DFT results

When the reaction TaCl5 → TaCl4* + Cl* at a full inhibitor layer of butanethiol (bound by BuSH → C4H9S* + ½ H2; 5.7 per nm²) on clean Ru(0001) (1.57 nm² slab cell, gas phase at 10 Pa) is calculated with transition-state theory on r2SCAN+rVV10 (remark: not checked against measurements; an unconfirmed saddle; the inhibitors move aside, over an unknown barrier; the product can fall back, so it assumes a further step that takes 1 s; with estimated vibrations), the log10 of the net rate per site in s⁻¹, ignoring competing reactions (250 °C) is -22.8, the log10 of the net rate per site in s⁻¹, ignoring competing reactions (400 °C) is -20.8 and the log10 of the net rate per site in s⁻¹, ignoring competing reactions (550 °C) is -19.5. When the reaction Ta(NMe2)5 → Ta(NMe2)4* + NMe2* (Ta(NMe2)5 = pentakis(dimethylamido)tantalum) at a full inhibitor layer of butanethiol (bound by BuSH → C4H9S* + ½ H2; 6.1 per nm²), less one molecule per cell, on clean W(110) (1.48 nm² slab cell, gas phase at 10 Pa) is calculated with transition-state theory on rev-vdW-DF2//r2SCAN+rVV10 (remark: not checked against measurements; from a constrained structure, not a true saddle; the final products' energy is unknown; the inhibitors move aside, over an unknown barrier; the reference layer relaxed to a lower form; with estimated vibrations), the log10 of the net rate per site in s⁻¹, ignoring competing reactions (150 °C) is -95.9, the log10 of the net rate per site in s⁻¹, ignoring competing reactions (250 °C) is -78.7 and the log10 of the net rate per site in s⁻¹, ignoring competing reactions (350 °C) is -67.1. When the reaction O-H* + LaCp3 → O-La(C5H5)2* + CpH (LaCp3 = tris(cyclopentadienyl)lanthanum) at a full inhibitor layer of aniline (bound by aniline + OH* → C6H6N* + H2O; 4.2 per nm²) on a-HfO2 (6.7 OH/nm²) (1.19 nm² slab cell, gas phase at 10 Pa) is calculated with transition-state theory on rev-vdW-DF2//r2SCAN+rVV10 (remark: not checked against measurements; a surface atom is drawn up, over an unknown barrier; an unconfirmed saddle; one patch of a glass that a learned potential made; with estimated vibrations), the log10 of the net rate per site in s⁻¹, ignoring competing reactions (150 °C) is -24.2, the log10 of the net rate per site in s⁻¹, ignoring competing reactions (250 °C) is -20.0 and the log10 of the net rate per site in s⁻¹, ignoring competing reactions (350 °C) is -17.1. We ran transition-state theory on r2SCAN+rVV10 on the reaction O-[C3H9Si]* + Si(OH)(OtBu)3 → O-Si(OtBu)3* + [C3H9Si]OH (Si(OH)(OtBu)3 = tris(tert-butoxy)(hydroxy)silane) at a full inhibitor layer of (dimethylamino)trimethylsilane (bound by SiMe3(NMe2) + H* → SiC3H9* + C2H7N; 2.8 per nm²), less one molecule per cell, on a-SiO2 (4.1 OH/nm²) (1.45 nm² slab cell, gas phase at 10 Pa) (remark: not checked against measurements; a higher saddle may lie on the way; one patch of a glass that a learned potential made; the slab has a lower form; with estimated vibrations) and found that its log10 of the net rate per site in s⁻¹, ignoring competing reactions (150 °C) is -33.0, its log10 of the net rate per site in s⁻¹, ignoring competing reactions (250 °C) is -27.4 and its log10 of the net rate per site in s⁻¹, ignoring competing reactions (350 °C) is -23.6.